compound & space group & functional & average volume per atom [A^3/atom] \\
\hline
Li$_2$SiSSe$_2$ & Cmc2$_1$ & DFT-HSE06 & 21.8 \\